Crystal; Space group; Case; Theory; Remark; Substitution energy [eV]
In₂Al₃As₄Sb; Cm, #8; substitutional Si on the As site (Si(As)) (site 4 of 4), 1 in 12; vdW-DF-cx; doubtful: it includes the strain energy of another functional's geometry; 1.5
ordered Sn₀.₅Ge₀.₂₅Si₀.₂₅; P3m1, #156; substitutional Sb on the Si site (Sb(Si)) (next to 4 Sn), 1 in 8; LAK; doubtful: it includes the strain energy of another functional's geometry; 0.2
ordered Zr₀.₂₅Ti₀.₇₅Si₂; Amm2, #38; substitutional Ge on the Si site (Ge(Si)) (next to 4 Si and 4 Ti), 1 in 24; DFT-PBEsol; -; 0.3
ordered Si₀.₅Ge₀.₅; P3m1, #156; substitutional As on the Ge site (As(Ge)) (site 5 of 6), 1 in 18; DFT-PBE; doubtful: it includes the strain energy of another functional's geometry; 0.6
LaBN₂; P1̄, #2; substitutional S on the N site (S(N)) (site 5 of 6), 1 in 12; SevenNet-l3i5+D3(BJ) (machine-learned potential); -; 0.2
CdHgZn2Se2S2; Pm; Bi substituting for Hg, 1 in 4; DFT-PBE; doubtful: it includes the strain energy of another functional's geometry; 1.1
ZnCdGe2P4; I-4; Au substituting for Cd, 1 in 4; MACE-MPA-0 (machine-learned potential); -; 0.1
kesterite-type Cu2ZnGeSe4; -; B dopant on a Zn site, 1 in 4; PBE+rVV10L; doubtful: it includes the strain energy of another functional's geometry; 2.3
ordered TiSe₀.₅S₀.₅; Imm2, #44; substitutional Pb on the Ti site (Pb(Ti)), 1 in 16; DFT-r2SCAN; doubtful: it includes the strain energy of another functional's geometry; 4.9
HfSi₅N₈; Pm, #6; substitutional Bi on the Si site (Bi(Si)) (site 5 of 5), 1 in 15; DFT-PBEsol; doubtful: it includes the strain energy of another functional's geometry; 7.3
ordered Hf₀.₇₅Zr₀.₂₅Se₂; P2/m, #10; substitutional P on the Se site (P(Se)) (site 2 of 4), 1 in 16; r²SCAN+D3(BJ); -; 2.2
beta-InSe; -; substitutional Sb on the Se site (Sb(Se)), 1 in 16; optB88-vdW; doubtful: it includes the strain energy of another functional's geometry; 1.8
RbYOS; Pmm2, #25; substitutional P on the S site (P(S)), 1 in 8; DFT-PBEsol; -; 2.7
MoN; P6₃/mmc, #194; substitutional S on the N site (S(N)), 1 in 16; WC; doubtful: it includes the strain energy of another functional's geometry; 2.2
Co2FeSi; Fm-3m; Ni substituting for Fe, 1 in 8; PET-OMat-S (machine-learned potential); -; 0.1
InGa3N4; P-43m; Zn substituting for In, 1 in 4; SevenNet-l3i5 (machine-learned potential); -; 0.2